* BF3* → BF2* + F* on Mo(110): r2SCAN+rVV10//rev-vdW-DF2 (remark: not checked against measurements) reaction energy (each species adsorbed separately) 0.11 eV
* freestanding Hf0.5Zr0.5O2 membrane with (100) faces and 6 cation layers, derived from the polar oIII polymorph (Pca2_1), P ∥ c, alt. Hf/Zr planes, O swapped for NH on both sides, 1 per side per 26 Å²: PBEsol on r2SCAN+rVV10 geometries (remark: not checked against measurements; sensitive to the arrangement of H) vacuum level at the polarization's positive face minus that at its negative face -0.20 eV
* AlCl3 adsorbed on bare rutile TiO2(110), coverage 0.87 per nm², intact: r2SCAN+rVV10 (remark: not checked against measurements; depends on the slab's thickness) adsorption energy (against half a free Al2Cl6 molecule) -1.89 eV
* monoclinic hafnia, ruthenium dopant on a hafnium site (Ru_Hf), charge 0, spin 1, about C1 symmetry, nucleus: Ru with 6 O at 1.92 to 2.19 Å, part of the defect and with the most spin: r2SCAN on HSE06 geometries (remark: not checked against measurements) quadrupole coupling eQVzz/h of ¹⁰¹Ru -215 MHz
* amorphous InGaZnO4, In atom (neighbours O at 2.11, 2.16, 2.22 and 2.27 Å; nearest metal In at 3.14 Å; 2.07 Å from the defect) with the most spin in its sphere at an O vacancy (charge +1; the missing O was bonded to 2 In and 2 Zn; nearest metals In at 2.1 Å, Zn at 2.4 Å, In at 2.4 Å, Zn at 2.8 Å and Zn at 3.8 Å): LAK on r2SCAN geometries (remark: a learned potential made the glass; it may ionize in a larger cell; this form is never the stable one in HSE06) net s spin on the atom (in its PAW sphere) 0.149 electrons, net p spin on the atom (in its PAW sphere) 0.050 electrons, net d spin on the atom (in its PAW sphere) 0.000 electrons
* 3C-silicon carbide, nitrogen dopant on a carbon site (N_C), each chemical potential set to the energy per atom of the pure element: rev-vdW-DF2 with HSE06 band edges (remark: not checked against measurements) formation energy with Fermi level in mid gap -1.76 eV, most stable charge with Fermi level in mid gap 1 e
* amorphous Si3N4, surface groups: 4.3 NH2/nm² + 4.3 NH/nm², (tert-butylimido)tris(dimethylamido)tantalum adsorbed, 10 Pa gas pressure, 1.16 nm² cell: transition-state theory on ωB97M-V//r2SCAN+rVV10 (remark: not checked against measurements; crowded by its periodic images; one patch of a glass that a learned potential made; the slab has a lower form) log10 of the equilibrium fractional coverage by the intact molecule, ignoring reactions (250 °C) -4.0
* perovskite SrTiO3 with 1 Hf for Ti in 4 formula units, (111) film at -2% biaxial strain, space group P1, pseudocubic axes a ≤ b ≤ c: LDA (remark: the same calculation in r2SCAN+rVV10 missed its lab check; for one orientation of the dopants; the cell is polar, so this may be a frozen ferroelectric's response; r2SCAN+rVV10 missed a lab check of how strain shifts anatase's soft mode; omits the quantum motion that keeps real SrTiO3 non-polar) soft-mode frequency along a 69 cm-1, soft-mode frequency along b 81 cm-1, soft-mode frequency along c 112 cm-1, soft-mode share of the ionic permittivity along a 0.12, soft-mode share of the ionic permittivity along b 0.27, soft-mode share of the ionic permittivity along c 0.16
* the gas-phase dissociation Ni(CO)2(CNMe) → Ni(CO)(CNMe) + CO, CNMe: methyl isocyanide: PBE0-D3(BJ)//ωB97X-D3(BJ) (remark: not checked against measurements) bond dissociation energy at 0 K 1.43 eV
* substitutional La_Hf defect at the (110) 180° domain wall of Pca2_1 Hf0.5Zr0.5O2, with the tetragonal pattern reversed and the polar layers in register, cations ordered in planes that alternate along c, charge -1, defect at (0, 0, 0) of the non-polar parent's cell, one defect per 74 Å² of wall: LDA on r2SCAN+rVV10 geometries (remark: not checked against measurements; uncorrected for its images' field, which can attract the wall) size of its energy difference between the two domains 0.001 eV
* TiO2:Mg (rutile, 1 Mg_Ti + 1 V_O in 8 f.u.), coherent epitaxial (110) film on MoO2, most stable of the arrangements tested, P1 structure: r2SCAN+rVV10 (remark: not checked against measurements; for one orientation of the dopants) strain energy relative to the stress-free cell 201.8 meV per formula unit, mean in-plane stress (positive if tensile) -6.4 GPa, strain imposed on the film's plane through the basal lattice constant (positive if tensile) 5.43 %, strain imposed on the film's plane through lattice constant c (positive if tensile) -6.75 %
* Si substituting for Al at the Σ9 (221)[1-10] symmetric tilt grain boundary in CsCl-type RuAl, 1.25 solute atoms per nm²: r²SCAN (remark: not checked against measurements) segregation energy from the same sort of site in bulk RuAl (negative if bound) (most stable site) -0.32 eV